With mBEEF, we obtain for LiIr2CuO6 (R3, no. 146) a V/N of 10.0 Å3/atom.
Calculations on RbAlI4O12 (C2) with DFT (PBEsol) yield a V/N of 16.1 Å3/atom.
With DFT-LDA, we obtain for C18H12N2Se2 (P-1) (remark: doubtful: it includes the strain energy of another functional's geometry) a heat of formation of 0.00 eV per atom.
With SG4, we obtain for CsCaBi (P4/nmm, no. 129) (3 GPa) an arithmetic mean of the Voigt and Reuss shear moduli of 7.63 GPa, an E_Hill of 21.05 GPa, a C11 of 44.62 GPa, a C12 of 18.61 GPa and a C13 of 22.84 GPa.
With r2SCAN meta-GGA, we obtain for In3NAs2 (P3m1, no. 156) (2 GPa) a relative volume variation of -2.711 %.
With r2SCAN+rVV10, we obtain for C3H3N7S3 (P-1) a computed bandgap energy of 0.92 eV.
Calculations on TaWAl6 (C2/m, no. 12) with MACE-MPA-0 (machine-learned potential) (remark: without LO-TO splitting) yield a highest-frequency Γ mode without LO–TO splitting of 369 cm^-1.
Calculations on Ge4SiC (P3m1, no. 156) (10 GPa) with r2SCAN meta-GGA yield a relative volume variation of -9.019 %.
With HSE06 hybrid DFT, we obtain for MgNi5 (Cmmm, no. 65) a total magnetic moment per atom of 0.54 μB per atom.
With PBEsol+SOC, we obtain for Fe2Pt7 (P-31m, no. 162) a total magnetic moment per atom of 0.91 μB per atom.
With DFT (PBEsol), we obtain for Ba3CaSn2O9 (P-3m1, no. 164) an electronic DOS in a window of about ±0.4 eV centered on the Fermi energy of 0.815 states/eV per atom.
Calculations on Sc5AuAg4 (P4/mmm, no. 123) with HSE06 hybrid DFT yield a computed bandgap energy of 0.00 eV.